Compound  Symmetry  Case  Method  Remark  Result
orthorhombic Sc$_{2}$Mo$_{3}$O$_{12}$  Pbcn  native Sc interstitial, under the most favorable growth conditions for the defect  r²SCAN with HSE06 band edges  further charges may be stable  E$_{f}$(q = +1, E$_{F}$ = E$_{VBM}$) 0.04 eV
tetragonal AcSF  P4/nmm  N substituting for S, under the most favorable growth conditions for the defect  r²SCAN with HSE06 band edges  further charges may be stable  E$_{f}$(q = +2, E$_{F}$ = E$_{VBM}$) -0.56 eV
monoclinic Ga$_{2}$Si$_{2}$O$_{7}$  P2$_{1}$/c  native Ga interstitial, under the most favorable growth conditions for the defect  r²SCAN with HSE06 band edges  further charges may be stable  E$_{f}$(q = +1, E$_{F}$ = E$_{VBM}$) 0.06 eV
monoclinic BaTi$_{5}$O$_{11}$  P2$_{1}$/c  C substituting for O, site 4e, (x, y, z) = (0.21, 0.57, 0.67), μ limit with the lowest defect E$_{form}$  r²SCAN with HSE06 band edges  further charges may be stable  E$_{f}$(q = +2, E$_{F}$ = E$_{VBM}$) -2.26 eV; E$_{f}$(q = +1, E$_{F}$ = E$_{VBM}$) 1.01 eV
orthorhombic UO$_{2}$Cl$_{2}$  Pnma  native U interstitial, chemical potential limit: equilibrium with host decomposition phases  r²SCAN with HSE06 band edges  further charges may be stable  E$_{f}$(q = +5, E$_{F}$ = E$_{VBM}$) -2.36 eV; E$_{f}$(q = +3, E$_{F}$ = E$_{VBM}$) -2.30 eV; E$_{f}$(q = +2, E$_{F}$ = E$_{VBM}$) -1.22 eV; E$_{f}$(q = +1, E$_{F}$ = E$_{VBM}$) 0.63 eV; E$_{f}$(q = 0, E$_{F}$ = E$_{VBM}$) 2.83 eV
Ba2TiS4  P21/m  Nb on Ti's site, in the growth that favours it most  r²SCAN+rVV10 with HSE06 band edges  further charges may be stable  E$_{f}$(q = -1, E$_{F}$ = E$_{VBM}$) 4.22 eV
Bi2O2(TeO3)  Aem2  Fe on Te's site, in the growth that favours it most  r²SCAN+rVV10 with HSE06 band edges  -  E$_{f}$(q = +2, E$_{F}$ = E$_{VBM}$) -0.41 eV; E$_{f}$(q = +1, E$_{F}$ = E$_{VBM}$) 1.67 eV
tetragonal BaZrO$_{3}$  I4/mcm  native Zr interstitial, under the most favorable growth conditions for the defect  r²SCAN with HSE06 band edges  -  E$_{f}$(q = +4, E$_{F}$ = E$_{VBM}$) -9.02 eV; E$_{f}$(q = +2, E$_{F}$ = E$_{VBM}$) -1.36 eV
Bi3InSn2Se8  C2/m  Mn on In's site, in the growth that favours it most  r²SCAN+rVV10 with HSE06 band edges  further charges may be stable  E$_{f}$(q = +4, E$_{F}$ = E$_{VBM}$) 1.23 eV; E$_{f}$(q = +2, E$_{F}$ = E$_{VBM}$) 0.83 eV; E$_{f}$(q = 0, E$_{F}$ = E$_{VBM}$) 0.67 eV; E$_{f}$(q = -1, E$_{F}$ = E$_{VBM}$) 0.84 eV
beta-ZrNBr  -  Al substituting for Zr, under the most favorable growth conditions for the defect  r²SCAN+rVV10 with HSE06 band edges  further charges may be stable  E$_{f}$(q = +3, E$_{F}$ = E$_{VBM}$) 2.75 eV; E$_{f}$(q = +1, E$_{F}$ = E$_{VBM}$) 2.85 eV
triclinic La$_{4}$Zr$_{3}$O$_{12}$  P1  Hf substituting for La, 1a site at x = 0.56, y = 0.09, z = 0.26, growth conditions giving the lowest defect formation energy  r²SCAN with HSE06 band edges  -  E$_{f}$(q = 0, E$_{F}$ = E$_{VBM}$) 0.87 eV
rhombohedral BiAlO3  R3c  Si on Al's site, in the growth that favours it most  r²SCAN with HSE06 band edges  further charges may be stable  E$_{f}$(q = +1, E$_{F}$ = E$_{VBM}$) -0.74 eV
monoclinic SrNb$_{2}$O$_{6}$  P2$_{1}$/c  Nb-on-Sr antisite, under the most favorable growth conditions for the defect  r²SCAN with HSE06 band edges  further charges may be stable  E$_{f}$(q = +3, E$_{F}$ = E$_{VBM}$) -8.86 eV; E$_{f}$(q = +1, E$_{F}$ = E$_{VBM}$) -1.45 eV
BaWO$_{4}$-II  -  Nb substituting for W, site 4e, (x, y, z) = (0.01, 0.16, 0.42), μ limit with the lowest defect E$_{form}$  r²SCAN with HSE06 band edges  -  E$_{f}$(q = 0, E$_{F}$ = E$_{VBM}$) 1.69 eV; E$_{f}$(q = -1, E$_{F}$ = E$_{VBM}$) 2.99 eV
Ba4Ga2O7  P21/c  interstitial Ga, in the growth that favours it most  r²SCAN with HSE06 band edges  -  E$_{f}$(q = +2, E$_{F}$ = E$_{VBM}$) -3.18 eV; E$_{f}$(q = +1, E$_{F}$ = E$_{VBM}$) -0.86 eV
MgS  F-43m  P on S's site, in the growth that favours it most  r²SCAN with HSE06 band edges  -  E$_{f}$(q = +3, E$_{F}$ = E$_{VBM}$) -0.70 eV; E$_{f}$(q = +2, E$_{F}$ = E$_{VBM}$) 0.15 eV; E$_{f}$(q = +1, E$_{F}$ = E$_{VBM}$) 0.66 eV